DFT results

hybrid DFT (HSE06) predicts that C2 Mo1 N2 Nb3 in P3m1 has a calculated energy band gap of 0.00 eV.